r2SCAN+rVV10 run on HfAl₂O₅ in non-crystalline form, one He atom, at one cell's lowest site, centred 2.28 Å from the nearest atom of the undisturbed glass, closest contact He to O 2.36 Å (remark: not checked against measurements; a learned potential made the glass) finished: insertion energy (from the gas phase, negative when bound) = 0.29 eV, ΔZPE of dissolution = 0.06 eV
DD-PBE0 on r2SCAN geometries run on one additional Al atom in an amorphous SiOₓ network with x = 1.5, charge 0, mean over cells' lowest sites (remark: not checked against measurements; the glass is a bond-switching model) finished: solution energy referenced to the isolated Al atom = -1.87 eV
PBEsol on r2SCAN geometries run on orthorhombic titanium disilicide (space group Fddd), titanium-site tantalum (remark: not checked against measurements) finished: E_sol(Ta), μ_Ta = E_bulk(Ta), μ_Ti = E_bulk(Ti) = 0.16 eV
rev-vdW-DF2 on r2SCAN+rVV10 geometries run on HfO₂ in non-crystalline form, one H2 molecule, at one cell's lowest site, centred 1.44 Å from the nearest atom of the undisturbed glass, closest contact H to O 1.88 Å (remark: not checked against measurements; a learned potential made the glass; bonds of the glass change; for the intact gas, which may also react with the glass) finished: insertion energy (from the gas phase, negative when bound) = 0.83 eV
r²SCAN run on tetragonal TiAlN₂ (space group I4₁/amd), hydrogen interstitial, most stable site, H next to 2 Ti and 4 N and 2 Al, H taken from H2 gas (remark: not checked against measurements) finished: E_sol (no ZPE) = 2.55 eV, ZPE-corrected solution energy = 2.70 eV
optB86b-vdW on r2SCAN geometries run on tetragonal Nb₄N₃ (space group I4/mmm), niobium-site tungsten, the lowest of the inequivalent sites, rich limits set by the pure elements or spontaneous vacancies, ignoring other compounds (remark: not checked against measurements) finished: heat of solution of bulk tungsten at the Nb-rich limit = 1.31 eV, heat of solution of bulk tungsten at the N-rich limit = -0.70 eV
PBEsol on r2SCAN geometries run on trigonal ditantalum nitride (space group P3̄1m), tantalum-site titanium, rich limits set by the pure elements or spontaneous vacancies, ignoring other compounds (remark: not checked against measurements) finished: heat of solution of bulk titanium at the Ta-rich limit = -0.88 eV, heat of solution of bulk titanium at the N-rich limit = -2.46 eV
r2SCAN+rVV10 run on amorphous SiCN:H dielectric whose H atomic fraction is 21% (represented by Si₄₆N₃₂C₂₆H₂₈), one HF molecule, at one cell's lowest site, centred 2.47 Å from the nearest atom of the undisturbed glass, closest contact H to N 1.53 Å (remark: not checked against measurements; the glass is a bond-switching model; for the intact gas, which may also react with the glass) finished: insertion energy (from the gas phase, negative when bound) = -0.64 eV, ΔZPE of dissolution = 0.06 eV
PBE0-D3(BJ) on r2SCAN+rVV10 geometries run on hydrogenated amorphous silicon carbonitride (SiCN:H) with 39% H (modelled as Si36N22C28H54), one CH4 molecule, at one cell's lowest site, centred 2.17 Å from the nearest atom of the undisturbed glass, closest contact H to H 2.11 Å (remark: not checked against measurements; the glass is a bond-switching model) finished: insertion energy (from the gas phase, negative when bound) = -0.23 eV
r²SCAN run on cubic tungsten (space group Im3̄m), substitutional silicon (remark: not checked against measurements) finished: solution energy of Si relative to bulk Si = 0.43 eV
PBE0-D3(BJ) on r2SCAN+rVV10 geometries run on low-density amorphous SiO₂ network, one N2 molecule, at one cell's lowest site, centred 3.26 Å from the nearest atom of the undisturbed glass, closest contact N to O 3.26 Å (remark: not checked against measurements; the glass is a bond-switching model) finished: insertion energy (from the gas phase, negative when bound) = -0.28 eV
r²SCAN run on Cu atom dissolved interstitially in amorphous GeS₂, charge +1, Fermi level at mid-gap, mean over cells' lowest sites (remark: not checked against measurements; a learned potential made the glass; the guest binds to a flaw of the glass in some cells) finished: solution energy relative to bulk Cu = 0.18 eV, solution energy referenced to the isolated Cu atom = -3.72 eV